Computed values

Substitutional zirconium on the lanthanum site in La₃CuGeSe₇ in P6₃, No. 173 was studied in r2SCAN+rVV10 with HSE06 band edges, where its E(1+/0) - E_VBM equals 1.63 eV and its E_CBM - E(1+/0) equals 0.52 eV. Within HSE06, Be on Ga's site next to interstitial H in zinc-blende GaAs in F-43m is found to have an association energy for Be_Ga′ + Hᵢ• -> (Be_Ga-Hᵢ)× (energy released on pairing) of 0.69 eV. The (0001) surface of SnGeTe2 in R-3m (ending in half a plane of Ge over Te) was studied in r2SCAN+rVV10, where its out-of-plane displacement of outer germanium atoms (positive away from the slab centre) equals -0.39 angstrom. Within HSE06, substitutional tantalum on the hafnium site in m-HfO₂ is found to have an E(1+/0) - E_VBM of 4.55 eV, an E_CBM - E(1+/0) of 1.13 eV, an E(0/1-) - E_VBM of 5.18 eV and an E_CBM - E(0/1-) of 0.51 eV.